Simulation summary

crystal & space group & functional & result \\
\hline
LiTlO2 & I-42d & DFT (r2SCAN) & volume 13.7 A^3/atom \\
ilmenite-type NaNbO3 & R-3 & r2SCANh & magnetic moment per atom 0.00 μB per atom \\